With r2SCAN shifted to the HSE06 gap, we obtain for Ba5Pt2O9 (#150) a lowest photon energy with direct absorption coefficient α_dir ≥ 1 μm⁻¹ of 3.81 eV, a calculated blueshift of the absorption onset from the bandgap of 0.13 eV, a lowest photon energy with direct absorption coefficient α_dir ≥ 10 μm⁻¹ of 4.11 eV, a direct absorption coefficient at 589 nm of 0.00 per μm and an ideal solar cell efficiency for a 0.5 μm thick absorber with direct absorption only of 0.3 %.

Calculations on RbNp(AsO4)2 (#148) with r2SCAN shifted to the HSE06 gap yield a lowest photon energy with direct absorption coefficient α_dir ≥ 1 μm⁻¹ of 3.30 eV, a calculated blueshift of the absorption onset from the bandgap of 0.03 eV, a lowest photon energy with direct absorption coefficient α_dir ≥ 10 μm⁻¹ of 4.49 eV, a direct absorption coefficient at 589 nm of 0.00 per μm and an ideal solar cell efficiency for a 0.5 μm thick absorber with direct absorption only of 1.2 %.

Calculations on C14H13N3O (#4) with r2SCAN+rVV10 shifted to the HSE06 gap yield a lowest photon energy with direct absorption coefficient α_dir ≥ 1 μm⁻¹ of 3.62 eV, a calculated blueshift of the absorption onset from the bandgap of 0.01 eV, a lowest photon energy with direct absorption coefficient α_dir ≥ 10 μm⁻¹ of 3.85 eV, a direct absorption coefficient at 589 nm of 0.00 per μm and an ideal solar cell efficiency for a 0.5 μm thick absorber with direct absorption only of 0.8 %.

With r2SCAN+U+rVV10 shifted to the HSE06 gap, we obtain for Mn3GeI8 (#166) a lowest photon energy with direct absorption coefficient α_dir ≥ 1 μm⁻¹ of 3.40 eV, a calculated blueshift of the absorption onset from the bandgap of 0.27 eV, a lowest photon energy with direct absorption coefficient α_dir ≥ 10 μm⁻¹ of 3.51 eV, a direct absorption coefficient at 589 nm of 0.00 per μm and an ideal solar cell efficiency for a 0.5 μm thick absorber with direct absorption only of 1.8 %.

Calculations on Zr3O3N2 (#8) with r2SCAN shifted to the HSE06 gap yield a lowest photon energy with direct absorption coefficient α_dir ≥ 1 μm⁻¹ of 4.27 eV, a calculated blueshift of the absorption onset from the bandgap of 0.25 eV, a lowest photon energy with direct absorption coefficient α_dir ≥ 10 μm⁻¹ of 4.49 eV, a direct absorption coefficient at 589 nm of 0.00 per μm and an ideal solar cell efficiency for a 0.5 μm thick absorber with direct absorption only of 0.0 %.

Calculations on Lu2GeO5 (Pnma) with r2SCAN shifted to the HSE06 gap yield a lowest photon energy with direct absorption coefficient α_dir ≥ 1 μm⁻¹ of 5.63 eV, a calculated blueshift of the absorption onset from the bandgap of 0.37 eV, a lowest photon energy with direct absorption coefficient α_dir ≥ 10 μm⁻¹ of 6.53 eV, a direct absorption coefficient at 589 nm of 0.00 per μm and an ideal solar cell efficiency for a 0.5 μm thick absorber with direct absorption only of 0.0 %.

With r2SCAN shifted to the HSE06 gap, we obtain for LaAuO2 (R-3m) a lowest photon energy with direct absorption coefficient α_dir ≥ 1 μm⁻¹ of 3.91 eV, a calculated blueshift of the absorption onset from the bandgap of 0.19 eV, a lowest photon energy with direct absorption coefficient α_dir ≥ 10 μm⁻¹ of 4.25 eV, a direct absorption coefficient at 589 nm of 0.00 per μm and an ideal solar cell efficiency for a 0.5 μm thick absorber with direct absorption only of 0.1 %.

Calculations on MgV2Te2O10 (#2) with r2SCAN shifted to the HSE06 gap yield a lowest photon energy with direct absorption coefficient α_dir ≥ 1 μm⁻¹ of 3.35 eV, a calculated blueshift of the absorption onset from the bandgap of 0.19 eV, a lowest photon energy with direct absorption coefficient α_dir ≥ 10 μm⁻¹ of 3.55 eV, a direct absorption coefficient at 589 nm of 0.00 per μm and an ideal solar cell efficiency for a 0.5 μm thick absorber with direct absorption only of 1.9 %.

With r2SCAN shifted to the HSE06 gap, we obtain for K2ThGe2O6 (#12) a lowest photon energy with direct absorption coefficient α_dir ≥ 1 μm⁻¹ of 5.55 eV, a calculated blueshift of the absorption onset from the bandgap of 0.25 eV, a lowest photon energy with direct absorption coefficient α_dir ≥ 10 μm⁻¹ of 5.73 eV, a direct absorption coefficient at 589 nm of 0.00 per μm and an ideal solar cell efficiency for a 0.5 μm thick absorber with direct absorption only of 0.0 %.

Calculations on CsK2CaBr5 (Immm) with r2SCAN+rVV10 shifted to the HSE06 gap yield a lowest photon energy with direct absorption coefficient α_dir ≥ 1 μm⁻¹ of 5.46 eV, a calculated blueshift of the absorption onset from the bandgap of 0.24 eV, a lowest photon energy with direct absorption coefficient α_dir ≥ 10 μm⁻¹ of 6.35 eV, a direct absorption coefficient at 589 nm of 0.00 per μm and an ideal solar cell efficiency for a 0.5 μm thick absorber with direct absorption only of 0.0 %.

With r2SCAN shifted to the HSE06 gap, we obtain for Na2CuInF8 (#2) a lowest photon energy with direct absorption coefficient α_dir ≥ 1 μm⁻¹ of 3.15 eV, a calculated blueshift of the absorption onset from the bandgap of 0.06 eV, a lowest photon energy with direct absorption coefficient α_dir ≥ 10 μm⁻¹ of 3.44 eV, a direct absorption coefficient at 589 nm of 0.00 per μm and an ideal solar cell efficiency for a 0.5 μm thick absorber with direct absorption only of 3.0 %.

With r2SCAN+U shifted to the HSE06 gap, we obtain for MgCoSiO4 (Pnma) a lowest photon energy with direct absorption coefficient α_dir ≥ 1 μm⁻¹ of 4.95 eV, a calculated blueshift of the absorption onset from the bandgap of 0.40 eV, a lowest photon energy with direct absorption coefficient α_dir ≥ 10 μm⁻¹ of 6.26 eV, a direct absorption coefficient at 589 nm of 0.00 per μm and an ideal solar cell efficiency for a 0.5 μm thick absorber with direct absorption only of 0.0 %.

Calculations on C12H13NO3 (P21) with r2SCAN+rVV10 shifted to the HSE06 gap yield a lowest photon energy with direct absorption coefficient α_dir ≥ 1 μm⁻¹ of 4.81 eV, a calculated blueshift of the absorption onset from the bandgap of 0.01 eV, a lowest photon energy with direct absorption coefficient α_dir ≥ 10 μm⁻¹ of 4.81 eV, a direct absorption coefficient at 589 nm of 0.00 per μm and an ideal solar cell efficiency for a 0.5 μm thick absorber with direct absorption only of 0.0 %.

With r2SCAN shifted to the HSE06 gap, we obtain for scandium aluminate (ScAlO3) (#148) a lowest photon energy with direct absorption coefficient α_dir ≥ 1 μm⁻¹ of 6.47 eV, a calculated blueshift of the absorption onset from the bandgap of 0.10 eV, a lowest photon energy with direct absorption coefficient α_dir ≥ 10 μm⁻¹ of 6.61 eV, a direct absorption coefficient at 589 nm of 0.00 per μm and an ideal solar cell efficiency for a 0.5 μm thick absorber with direct absorption only of 0.0 %.

With r2SCAN+rVV10 shifted to the HSE06 gap, we obtain for C12H8MoN2O4Zn (#11) a lowest photon energy with direct absorption coefficient α_dir ≥ 1 μm⁻¹ of 3.57 eV, a calculated blueshift of the absorption onset from the bandgap of 0.09 eV, a lowest photon energy with direct absorption coefficient α_dir ≥ 10 μm⁻¹ of 3.74 eV, a direct absorption coefficient at 589 nm of 0.00 per μm and an ideal solar cell efficiency for a 0.5 μm thick absorber with direct absorption only of 1.0 %.

With r2SCAN+U shifted to the HSE06 gap, we obtain for MnZr(BO3)2 (#148) a lowest photon energy with direct absorption coefficient α_dir ≥ 1 μm⁻¹ of 4.84 eV, a calculated blueshift of the absorption onset from the bandgap of 0.07 eV, a lowest photon energy with direct absorption coefficient α_dir ≥ 10 μm⁻¹ of 4.98 eV, a direct absorption coefficient at 589 nm of 0.00 per μm and an ideal solar cell efficiency for a 0.5 μm thick absorber with direct absorption only of 0.0 %.

Calculations on PrGaO3 (Pnma) with r2SCAN shifted to the HSE06 gap (remark: 4f levels left out) yield a lowest photon energy with direct absorption coefficient α_dir ≥ 1 μm⁻¹ of 5.67 eV, a calculated blueshift of the absorption onset from the bandgap of 0.14 eV, a lowest photon energy with direct absorption coefficient α_dir ≥ 10 μm⁻¹ of 6.27 eV, a direct absorption coefficient at 589 nm of 0.00 per μm and an ideal solar cell efficiency for a 0.5 μm thick absorber with direct absorption only of 0.0 %.

With r2SCAN+rVV10 shifted to the HSE06 gap, we obtain for Mg2CdSnCl8 (#10) a lowest photon energy with direct absorption coefficient α_dir ≥ 1 μm⁻¹ of 4.28 eV, a calculated blueshift of the absorption onset from the bandgap of 0.54 eV, a lowest photon energy with direct absorption coefficient α_dir ≥ 10 μm⁻¹ of 4.29 eV, a direct absorption coefficient at 589 nm of 0.00 per μm and an ideal solar cell efficiency for a 0.5 μm thick absorber with direct absorption only of 0.0 %.

With r2SCAN shifted to the HSE06 gap, we obtain for Rb2KCuF6 (I4/m) a lowest photon energy with direct absorption coefficient α_dir ≥ 1 μm⁻¹ of 4.38 eV, a calculated blueshift of the absorption onset from the bandgap of 0.00 eV, a lowest photon energy with direct absorption coefficient α_dir ≥ 10 μm⁻¹ of 4.41 eV, a direct absorption coefficient at 589 nm of 0.00 per μm and an ideal solar cell efficiency for a 0.5 μm thick absorber with direct absorption only of 0.0 %.

Calculations on lithium yttrium iodide (Li3YI6) (#5) with r2SCAN+rVV10 shifted to the HSE06 gap yield a lowest photon energy with direct absorption coefficient α_dir ≥ 1 μm⁻¹ of 4.31 eV, a calculated blueshift of the absorption onset from the bandgap of 0.25 eV, a lowest photon energy with direct absorption coefficient α_dir ≥ 10 μm⁻¹ of 4.45 eV, a direct absorption coefficient at 589 nm of 0.00 per μm and an ideal solar cell efficiency for a 0.5 μm thick absorber with direct absorption only of 0.0 %.

Calculations on NH4VO2(HPO4) (#29) with r2SCAN+rVV10 shifted to the HSE06 gap yield a lowest photon energy with direct absorption coefficient α_dir ≥ 1 μm⁻¹ of 3.97 eV, a calculated blueshift of the absorption onset from the bandgap of 0.02 eV, a lowest photon energy with direct absorption coefficient α_dir ≥ 10 μm⁻¹ of 4.30 eV, a direct absorption coefficient at 589 nm of 0.00 per μm and an ideal solar cell efficiency for a 0.5 μm thick absorber with direct absorption only of 0.0 %.

With r2SCAN+rVV10 shifted to the HSE06 gap, we obtain for Na2CdGeS4 (I-4) a lowest photon energy with direct absorption coefficient α_dir ≥ 1 μm⁻¹ of 3.50 eV, a calculated blueshift of the absorption onset from the bandgap of 0.09 eV, a lowest photon energy with direct absorption coefficient α_dir ≥ 10 μm⁻¹ of 4.14 eV, a direct absorption coefficient at 589 nm of 0.00 per μm and an ideal solar cell efficiency for a 0.5 μm thick absorber with direct absorption only of 1.2 %.

Calculations on C16H28N10NiO10 (#2) with r2SCAN+rVV10 shifted to the HSE06 gap yield a lowest photon energy with direct absorption coefficient α_dir ≥ 1 μm⁻¹ of 5.55 eV, a calculated blueshift of the absorption onset from the bandgap of 0.58 eV, a lowest photon energy with direct absorption coefficient α_dir ≥ 10 μm⁻¹ of 6.17 eV, a direct absorption coefficient at 589 nm of 0.00 per μm and an ideal solar cell efficiency for a 0.5 μm thick absorber with direct absorption only of 0.0 %.

With r2SCAN shifted to the HSE06 gap, we obtain for hexagonal La2O2S (P-3m1) a lowest photon energy with direct absorption coefficient α_dir ≥ 1 μm⁻¹ of 4.63 eV, a calculated blueshift of the absorption onset from the bandgap of 0.52 eV, a lowest photon energy with direct absorption coefficient α_dir ≥ 10 μm⁻¹ of 4.87 eV, a direct absorption coefficient at 589 nm of 0.00 per μm and an ideal solar cell efficiency for a 0.5 μm thick absorber with direct absorption only of 0.0 %.